DFT results

SrMgHfTiO6 (Pmmm)
functional: MACE-MPA-0 (machine-learned potential)
lowest optical phonon frequency at Γ (imaginary shown as negative): -239.1 1/cm

hcp aluminium (P6_3/mmc)
functional: MEAM (force field)
lowest optical phonon frequency at Γ (imaginary shown as negative): 119.7 1/cm

TiWN2 (Pmm2)
functional: DFT (r2SCAN)
remark: doubtful: differences from other cells or methods may come from unequal k-meshes, smearings or other settings
lowest optical phonon frequency at Γ (imaginary shown as negative): 244.5 1/cm

YScSi2O7 (C2)
functional: DFT (PBEsol)
lowest optical phonon frequency at Γ (imaginary shown as negative): 126.5 1/cm
mean high-frequency relative permittivity: 3.459
static refractive index n(0) averaged over directions: 1.860

InSbSeTe2, two-dimensional crystal
functional: PBE+D3(BJ)
lowest optical phonon frequency at Γ (imaginary shown as negative): 24.67 1/cm

ordered Ta0.5Nb0.5C (P4/mmm)
functional: PET-OMat-S (machine-learned potential)
lowest optical phonon frequency at Γ (imaginary shown as negative): 166.0 1/cm

Y2AlVO7 (Cm)
functional: PET-OMat-S+D3(BJ) (machine-learned potential)
lowest optical phonon frequency at Γ (imaginary shown as negative): 117.2 1/cm

SrCd2P2 (P-3m1)
functional: DFT (PBEsol)
lowest optical phonon frequency at Γ (imaginary shown as negative): 71.89 1/cm